DFT results

Calculations on As2CoRhSr [I-4m2] with DFT (r2SCAN) yield a D(E) averaged from about 0.4 eV below to about 0.4 eV above E_F of 0.710 states/eV per atom.